Calculated properties

Crystal	Symmetry	System	Theory	True tensile stress (at 1% tensile strain) [GPa]	True tensile stress (at 2.5% tensile strain) [GPa]	True tensile stress (at 5% tensile strain) [GPa]	True tensile stress (at 7.5% tensile strain) [GPa]	True tensile stress (at 10% tensile strain) [GPa]	True tensile stress (at 11.2% tensile strain) [GPa]
Si	Fd3̄m	ordered alloy with carbon at a site fraction x = 1/8 on the silicon sublattice, neutral Si7C cell of symmetry P-43m, in tension along [111], other stresses relaxed	RPBE	2.00	4.89	9.30	13.0	15.6	16.1